| Formula | Case | Functional | Remark | Result |
|---|---|---|---|---|
| monoclinic HfO2 | Si_Hf-Sn_Hf, charge -2, atom: O with 1 Si at 1.66 Å, 1 Hf at 2.10 Å and 1 Sn at 2.42 Å, 1.7 Å from the defect | r2SCAN ΔSCF | such values missed their lab check | O 1s core-level shift relative to the same site in the perfect crystal -0.03 eV; O 1s BE shift referenced to the mean over O sites in the pristine host -0.28 eV; O 1s initial-state CLS vs. the equivalent site in defect-free bulk -0.12 eV; screening contribution to the O 1s binding-energy shift with respect to the corresponding site in the pristine crystal 0.09 eV |
| solid Cr(C8H10)(CO)3 (C8H10 has SMILES Cc1cccc(C)c1) | molecular crystal, space group P21/m, 2 formula units per primitive cell | rev-vdW-DF2 | - | density ρ 1.564 g/cm³; unit cell dimension along the unique axis 12.752 Å; frequency of the lowest optical mode at the Γ point 31 1/cm |
| electron-induced loss of a singly charged iodine cation from gas-phase C2H5I leaving neutral C2H5 and 2 free electrons | parent molecule: iodoethane | ωB97M-V//ωB97X-D3(BJ) | - | 0 K thermochemical limit for the reaction 12.60 eV |
| AlMe3 adsorbed on hydroxylated anatase TiO2(001), with 4.7 terminal OH per nm² | molecularly adsorbed at 0.78 per nm² | RPA+rSE@PBEsol//r2SCAN+rVV10 | not checked against measurements; the real surface's reconstruction is left out; counts from the monomer, though the vapour can be largely dimers; at best metastable, as a reacted form is lower in r2SCAN+rVV10 | adsorption energy, defined as E(adsorbate/surface) − E(surface) − E(free adsorbate) -1.36 eV |